DFT results

At the vdW-DF3-opt1 level, Re4S4Te3Se in No. 160 shows a density of states within about 0.4 eV of the Fermi energy of 0.197 states/eV per atom and a ΔE_mix vs. F-43m ReSTe and F-43m ReSSe of 10.58 meV per atom.

At the N12 level, PtRhCu10 in C2/m shows a density of states within about 0.4 eV of the Fermi energy of 0.391 states/eV per atom and a ΔE_mix vs. Cmmm RhCu5 and Cmmm PtCu5 of 2.363 meV per atom.

Measurements on AlB2 (P6/mmm) find a Young's modulus of 500 GPa (single crystal, platelets, tensile, in platelet plane). According to PBEsol, AlB2 in No. 191 has a density of states within about 0.4 eV of the Fermi energy of 0.128 states/eV per atom, an arithmetic mean of the Voigt and Reuss shear moduli of 134.7 GPa, a VRH-averaged elastic modulus E of 327.8 GPa, an elastic stiffness c11 of 569.1 GPa, an elastic stiffness c12 of 91.25 GPa and an elastic stiffness c13 of 15.49 GPa.

According to r2SCAN+SOC, Ca2PtAuP2 in Amm2 has a density of states within about 0.4 eV of the Fermi energy of 0.275 states/eV per atom.